- HfTi3V2Ta4C10 [Pm]: r²SCAN+SOC D(E) averaged from about 0.4 eV below to about 0.4 eV above E_F 0.319 states/eV per atom
- titanium tantalum niobium carbide Ti2TaNbC2 [P3m1], neutral C-site vacancy (V_C) (next to 3 Nb and 3 Ta), 48 atoms per supercell: r²SCAN+SOC D(E) averaged from about 0.4 eV below to about 0.4 eV above E_F 0.686 states/eV per atom
- rocksalt titanium carbide, Se on the C site (Se_C), site fraction 1/27: r²SCAN+SOC D(E) averaged from about 0.4 eV below to about 0.4 eV above E_F 0.172 states/eV per atom
- Ti3AgCu4 intermetallic [Pmm2], neutral Cu-site vacancy (V_Cu) (next to 4 Ag, 6 Cu and 2 Ti), 32 atoms per supercell: HSE D(E) averaged from about 0.4 eV below to about 0.4 eV above E_F 0.580 states/eV per atom